r2SCAN+rVV10 predicts that UPdBa<sub>2</sub>S<sub>6</sub> (C2/m) has an energy offset between the first and second valence bands of 0.00 eV.
r2SCAN+rVV10 gives Ga<sub>2</sub>BaPo<sub>4</sub> (I422) an energy offset between the first and second valence bands of 0.22 eV.
r2SCAN meta-GGA predicts that BiDyNa<sub>2</sub>S<sub>4</sub> (P2/m) has an energy offset between the first and second valence bands of 0.62 eV.
r2SCAN meta-GGA predicts that Sr2AgGaF8 (C2/m) has an energy offset between the first and second valence bands of 0.91 eV.